Al₇AsGaP₇ (space group Cm, #8) by GFN1-xTB (tight binding) → G_VRH 36.92 GPa, isotropic Young's modulus in the Voigt–Reuss–Hill (VRH) scheme 94.00 GPa, polycrystalline Poisson's ratio ν (Hill average) 0.273, hardness (Vickers, empirical estimate) 5.576 GPa
(100) ordered Cd₀.₂₅Zn₀.₇₅O surface (space group I-42m, #121), 11.7 Å thin film by PBEsol → surface energy σ 1.9 J/m²
ZnSe (space group R3m), (11-20) surface, 4.0 Å film by HSE06 → theoretical band gap 3.6 eV [experiment: bulk ZnSe (F-43m): band gap = 2.82 eV]
Ni₂PTe₂ (space group P6₃/mmc, #194) by PBEsol+DMFT → largest persistent d-electron local moment in the paramagnet 0.044 μB, maximum equal-time d-shell moment 1.014 μB, effective mass enhancement 1.136
KNaLaNbO5 (space group P4/nmm), (100) surface, 8.6 Å film by HSE12s → EA 1.0 eV
(010) Co₂Ni₂Ru₃ surface (space group Cm, #8), 3.9 Å thin film by BEEF-vdW → vacuum work function 4.6 eV
Al₂C₂La (space group P-3m1, #164) by PBEsol → atomic volume 14 Å³/atom
(10-10) B₆HfV₂ surface (space group P6/mmm, #191), 9.1 Å thin film by mBEEF → vacuum work function 5.5 eV
(100) CoGe₂Hf₂ surface (space group P4/mbm, #127), 12.4 Å thin film by HSEsol → theoretical band gap 0.0 eV
CaIn₂STe₃ (space group C2, #5) by r²SCAN → directional harmonic mean hole mass ⟨1/mh*⟩⁻¹ 0.570 m0
AuGa₅Ti₆ (space group Immm, #71) by PBEsol → minimum optical phonon frequency ω_min at the Γ point (imaginary modes negative) 85.34 1/cm
PdPt₂RhSc₄ (space group R-3m, #166), Ni_{Pt} defect, substituted fraction x = 1/8 by HSE06 → substitutional energy 1.9 eV
(11-20) F₆MnNi surface (space group R-3, #148), 7.4 Å thin film by HISS → largest local spin magnetic moment μ_spin 2.747 μB
LaAu2AgAl2 (space group P-3m1), neutral Au-on-Al antisite, 24-atom cell by HSE12 → N(E) within ~0.4 eV of EF 0.363 states/eV per atom
(11-20) As₂HfNi₂ surface (space group P-3m1, #164), 5.9 Å thin film by r2SCAN+rVV10 → surface energy σ 1.6 J/m²
MgScRhIn3 (space group Pmma), Ta substituting for Sc, 1 in 4 by HSE06 → N(E) within ~0.4 eV of EF 0.282 states/eV per atom